{"compound": "amorphous oxide of In and Ga in the atomic ratio 1:5", "system": "Ga atom (bonded to 4 O; 2.55 Å from the defect) at interstitial H (charge +1; as a hydroxyl; nearest metals Ga at 2.4 Å, Ga at 2.5 Å, In at 2.7 Å, Ga at 2.8 Å and Ga at 3.0 Å)", "method": "r2SCAN", "remark": "such values missed their lab check; a learned potential made the glass", "⁷¹Ga C_Q [MHz]": 16.5, "η_Q": 0.60}
{"compound": "amorphous phase of In-Ga-Zn-O with 10:1:1 cation stoichiometry", "system": "Ga atom (bonded to 4 O; 3.92 Å from the defect) at an O vacancy holding one H (charge +1; as H on metal; the missing O was bonded to 3 In; nearest metals In at 2.1 Å, In at 2.2 Å, In at 2.3 Å, In at 3.5 Å and In at 3.8 Å)", "method": "HSE06 on r²SCAN geometries", "remark": "such values missed their lab check; a learned potential made the glass", "⁷¹Ga C_Q [MHz]": 16.9}
{"compound": "amorphous InGaZnO4 (cooled at 3 K/ps)", "system": "Ga atom (bonded to 4 O; 3.46 Å from the defect) at an O vacancy holding two H (charge 0; as two H on metals; the missing O was bonded to 2 In and 1 Zn; nearest metals In at 2.0 Å, In at 2.1 Å, Zn at 2.2 Å, Ga at 2.9 Å and Zn at 3.3 Å)", "method": "HSE06 on r²SCAN geometries", "remark": "such values missed their lab check; a learned potential made the glass", "⁷¹Ga C_Q [MHz]": 16.8}
{"compound": "amorphous phase of In-Ga-Zn-O with 3:1:2 cation stoichiometry", "system": "Ga atom (bonded to 5 O at 1.90 to 2.02 Å), sample 2, generated by quenching, no defect introduced", "method": "HSE06 on r²SCAN geometries", "remark": "such values missed their lab check; a learned potential made the glass", "⁷¹Ga C_Q [MHz]": 12.8}
{"compound": "amorphous phase of In-Ga-Zn-O with 4:1:1 cation stoichiometry", "system": "Ga atom (bonded to 5 O; 3.86 Å from the defect) at interstitial H (charge +1; as a hydroxyl; nearest metals Zn at 2.5 Å, In at 2.6 Å, Ga at 2.6 Å, In at 2.7 Å and In at 3.0 Å)", "method": "r2SCAN", "remark": "such values missed their lab check; a learned potential made the glass", "⁷¹Ga C_Q [MHz]": 15.0, "η_Q": 0.69}
{"compound": "amorphous phase of In-Ga-Zn-O with 1:1:2 cation stoichiometry", "system": "Ga atom (neighbours O at 1.82, 1.83, 1.85 and 1.91 Å; nearest metal Ga at 2.91 Å; 2.4 Å from the defect) at interstitial H (charge +1; as a hydroxyl; nearest metals Ga at 2.4 Å, Ga at 2.6 Å, In at 2.8 Å, Zn at 3.1 Å and In at 3.3 Å)", "method": "r2SCAN", "remark": "such values missed their lab check; a learned potential made the glass", "⁷¹Ga C_Q [MHz]": 17.5, "η_Q": 0.08}
{"compound": "amorphous oxide of In and Ga in the atomic ratio 3:1", "system": "Ga atom (bonded to 4 O; 3.26 Å from the defect) at interstitial H (charge +1; as a hydroxyl; nearest metals In at 2.5 Å, In at 2.7 Å, In at 2.7 Å, In at 2.9 Å and In at 3.2 Å)", "method": "HSE06 on r²SCAN geometries", "remark": "such values missed their lab check; a learned potential made the glass", "⁷¹Ga C_Q [MHz]": 19.4}
{"compound": "amorphous Ga-Zn oxide (Ga:Zn = 5:1)", "system": "Ga atom (bonded to 4 O; 3.14 Å from the defect) at interstitial H (charge -1; as H on metal; nearest metals Ga at 1.6 Å, Ga at 2.1 Å, Ga at 3.0 Å, Ga at 3.1 Å and Zn at 3.3 Å)", "method": "r2SCAN", "remark": "such values missed their lab check; a learned potential made the glass; usually not the lowest form at this charge; includes a lasting rearrangement of the glass; the sign means little, as η is near 1", "⁷¹Ga C_Q [MHz]": -19.0, "η_Q": 0.90}
{"compound": "amorphous phase of In-Ga-Zn-O with 5:1:6 cation stoichiometry", "system": "Ga atom (neighbours O at 1.81, 1.82 and 1.84 Å; H at 1.67 Å; nearest metal In at 3.12 Å; 1.66 Å from the defect) at an O vacancy holding two H (charge +2; as one H on metal and a hydroxyl; the missing O was bonded to 2 In and 1 Ga; nearest metals Ga at 1.7 Å, In at 2.1 Å, Zn at 3.2 Å, In at 3.3 Å and Zn at 3.4 Å)", "method": "LAK on r²SCAN geometries", "remark": "such values missed their lab check; a learned potential made the glass", "⁷¹Ga C_Q [MHz]": 16.5, "η_Q": 0.65}
{"compound": "amorphous phase of In-Ga-Zn-O with 4:2:3 cation stoichiometry", "system": "Ga atom (bonded to 4 O at 1.84 to 1.86 Å), sample 6, generated by quenching, no defect introduced", "method": "r²SCAN with semicore states", "remark": "such values missed their lab check; a learned potential made the glass", "⁷¹Ga C_Q [MHz]": 17.6}
{"compound": "Ga2O3 in the amorphous state", "system": "Ga atom (bonded to 5 O; 3.87 Å from the defect) at an O vacancy holding one H (charge -1; as H on metal; the missing O was bonded to 3 Ga; nearest metals Ga at 1.8 Å, Ga at 1.9 Å, Ga at 2.4 Å, Ga at 3.3 Å and Ga at 3.6 Å)", "method": "HSE06 on r²SCAN geometries", "remark": "such values missed their lab check; a learned potential made the glass; metals trap two of the electrons, and in HSE06 such forms are almost never as stable as charge +1; the sign means little, as η is near 1", "⁷¹Ga C_Q [MHz]": -16.9}
{"compound": "amorphous phase of In-Ga-Zn-O with 2:1:1 cation stoichiometry", "system": "Ga atom (neighbours O at 1.83, 1.88 and 1.89 Å; H at 1.71 Å; nearest metal Zn at 2.63 Å; 1.71 Å from the defect) at an O vacancy holding two H (charge +2; as one H on metal and a hydroxyl; the missing O was bonded to 1 In, 1 Ga and 1 Zn; nearest metals Ga at 1.8 Å, Zn at 2.1 Å, In at 2.1 Å, Ga at 3.0 Å and Zn at 3.6 Å)", "method": "LAK on r²SCAN geometries", "remark": "such values missed their lab check; a learned potential made the glass; includes a lasting rearrangement of the glass", "⁷¹Ga C_Q [MHz]": 19.0, "η_Q": 0.67}
{"compound": "amorphous oxide of In and Ga in the atomic ratio 1:2", "system": "Ga atom (bonded to 5 O; to 6 O without the defect; 3.65 Å from the defect) at interstitial H (charge -1; as a hydroxyl; nearest metals In at 2.6 Å, In at 2.7 Å, Ga at 2.9 Å, Ga at 3.0 Å and Ga at 3.2 Å)", "method": "HSE06 on r²SCAN geometries", "remark": "such values missed their lab check; a learned potential made the glass; metals trap two of the electrons, and in HSE06 such forms are almost never as stable as charge +1; includes a lasting rearrangement of the glass", "⁷¹Ga C_Q [MHz]": -16.6}
{"compound": "amorphous phase of In-Ga-Zn-O with 2:2:1 cation stoichiometry", "system": "Ga atom (bonded to 4 O at 1.83 to 1.89 Å), sample 6, generated by quenching, no defect introduced", "method": "r²SCAN with semicore states", "remark": "such values missed their lab check; a learned potential made the glass", "⁷¹Ga C_Q [MHz]": -12.8}
{"compound": "amorphous phase of In-Ga-Zn-O with 1:3:2 cation stoichiometry", "system": "Ga atom (bonded to 4 O; 3.70 Å from the defect) at an O vacancy holding one H (charge +1; as H on metal; the missing O was bonded to 2 In, 1 Ga and 1 Zn; nearest metals Ga at 1.7 Å, In at 2.1 Å, In at 2.6 Å, Zn at 2.6 Å and Ga at 3.7 Å)", "method": "r2SCAN", "remark": "such values missed their lab check; a learned potential made the glass", "⁷¹Ga C_Q [MHz]": -18.8, "η_Q": 0.36}
{"compound": "amorphous In-Ga-Zn oxide (In:Ga:Zn = 1:4:1)", "system": "Ga atom (bonded to 6 O at 1.87 to 2.28 Å), defect-free, quenched sample 2", "method": "LAK on r²SCAN geometries", "remark": "such values missed their lab check; a learned potential made the glass; the sign means little, as η is near 1", "⁷¹Ga C_Q [MHz]": 14.3}
{"compound": "amorphous phase of In-Ga-Zn-O with 5:1:3 cation stoichiometry", "system": "Ga atom (neighbours O at 1.80, 1.84 and 1.91 Å; H at 1.65 Å; nearest metal Zn at 3.15 Å; 1.65 Å from the defect) at an O vacancy holding one H (charge -1; as H on metal; the missing O was bonded to 2 In, 1 Ga and 1 Zn; nearest metals Ga at 2.0 Å, In at 2.2 Å, In at 2.2 Å, Zn at 2.3 Å and In at 3.4 Å)", "method": "r2SCAN", "remark": "such values missed their lab check; a learned potential made the glass; it may ionize in a larger cell; metals trap two of the electrons, and in HSE06 such forms are almost never as stable as charge +1", "⁷¹Ga C_Q [MHz]": -20.3, "η_Q": 0.08}
{"compound": "amorphous Ga-Zn oxide (Ga:Zn = 1:2)", "system": "Ga atom (bonded to 4 O at 1.83 to 1.88 Å) (the highest in coupling of 3 such), defect-free, quenched sample 2", "method": "LAK on r²SCAN geometries", "remark": "such values missed their lab check; a learned potential made the glass", "⁷¹Ga C_Q [MHz]": 20.0}
{"compound": "amorphous oxide of In and Ga in the atomic ratio 1:1", "system": "Ga atom (bonded to 4 O at 1.81 to 1.90 Å), sample 2, generated by quenching, no defect introduced", "method": "HSE06 on r²SCAN geometries", "remark": "such values missed their lab check; a learned potential made the glass; the sign means little, as η is near 1", "⁷¹Ga C_Q [MHz]": 27.6}
{"compound": "amorphous Ga-Zn oxide (Ga:Zn = 2:1)", "system": "Ga atom (bonded to 5 O; to 4 O without the defect; 2.21 Å from the defect) at an O vacancy holding one H (charge -1; as H on metal; the missing O was bonded to 2 Ga and 1 Zn; nearest metals Ga at 1.4 Å, Zn at 1.5 Å, Ga at 2.1 Å, Zn at 3.1 Å and Ga at 3.3 Å)", "method": "HSE06 on r²SCAN geometries", "remark": "such values missed their lab check; a learned potential made the glass; metals trap two of the electrons, and in HSE06 such forms are almost never as stable as charge +1", "⁷¹Ga C_Q [MHz]": -17.1}
{"compound": "amorphous phase of In-Ga-Zn-O with 1:3:6 cation stoichiometry", "system": "Ga atom (bonded to 4 O; 2.53 Å from the defect) at interstitial H (charge -1; as H on metal; nearest metals Ga at 1.6 Å, Zn at 1.9 Å, Ga at 2.5 Å, Zn at 3.2 Å and Zn at 3.5 Å)", "method": "LAK on r²SCAN geometries", "remark": "such values missed their lab check; a learned potential made the glass; usually not the lowest form at this charge", "⁷¹Ga C_Q [MHz]": 12.6}
{"compound": "amorphous phase of In-Ga-Zn-O with 1:2:1 cation stoichiometry", "system": "Ga atom (bonded to 4 O; 3.24 Å from the defect) at an O vacancy (charge +2; the missing O was bonded to 2 Ga and 1 Zn; nearest metals Zn at 2.2 Å, Ga at 2.3 Å, Ga at 2.3 Å, Ga at 3.0 Å and Ga at 3.2 Å)", "method": "LAK on r²SCAN geometries", "remark": "such values missed their lab check; a learned potential made the glass", "⁷¹Ga C_Q [MHz]": 9.0}
{"compound": "amorphous In-Ga-Zn oxide (In:Ga:Zn = 2:1:2)", "system": "Ga atom (bonded to 4 O; 2.69 Å from the defect) at interstitial H (charge -1; as a hydroxyl; nearest metals Zn at 2.5 Å, In at 2.7 Å, Ga at 2.7 Å, Ga at 2.9 Å and Ga at 3.0 Å)", "method": "HSE06 on r²SCAN geometries", "remark": "such values missed their lab check; a learned potential made the glass; it may ionize in a larger cell; metals trap two of the electrons, and in HSE06 such forms are almost never as stable as charge +1; includes a lasting rearrangement of the glass", "⁷¹Ga C_Q [MHz]": -17.5}
{"compound": "amorphous In-Ga-Zn oxide (In:Ga:Zn = 3:1:1)", "system": "Ga atom (bonded to 4 O and 1 H; to 4 O without the defect; 1.84 Å from the defect) at interstitial H (charge -1; as H on metal; nearest metals In at 1.8 Å, Ga at 1.8 Å, In at 3.1 Å, Ga at 3.1 Å and In at 3.4 Å)", "method": "LAK on r²SCAN geometries", "remark": "such values missed their lab check; a learned potential made the glass; usually not the lowest form at this charge", "⁷¹Ga C_Q [MHz]": -11.0}
{"compound": "amorphous phase of In-Ga-Zn-O with 2:3:1 cation stoichiometry", "system": "Ga atom (bonded to 5 O at 1.85 to 2.02 Å), sample 2, generated by quenching, no defect introduced", "method": "HSE06 on r²SCAN geometries", "remark": "such values missed their lab check; a learned potential made the glass; the sign means little, as η is near 1", "⁷¹Ga C_Q [MHz]": -18.2}
{"compound": "amorphous phase of In-Ga-Zn-O with 2:1:3 cation stoichiometry", "system": "Ga atom (bonded to 4 O; 3.90 Å from the defect) at interstitial H (charge +1; as a hydroxyl; nearest metals Zn at 2.5 Å, Zn at 2.5 Å, In at 2.7 Å, Zn at 2.7 Å and In at 3.0 Å)", "method": "LAK on r²SCAN geometries", "remark": "such values missed their lab check; a learned potential made the glass", "⁷¹Ga C_Q [MHz]": -8.0}
{"compound": "amorphous oxide of Ga and Zn in the atomic ratio 1:5", "system": "Ga atom (bonded to 4 O; 3.31 Å from the defect) at an O vacancy (charge 0; the missing O was bonded to 4 Zn; nearest metals Zn at 1.4 Å, Zn at 1.9 Å, Zn at 1.9 Å, Ga at 3.3 Å and Zn at 3.5 Å)", "method": "LAK on r²SCAN geometries", "remark": "such values missed their lab check; a learned potential made the glass; the sign means little, as η is near 1", "⁷¹Ga C_Q [MHz]": -16.9}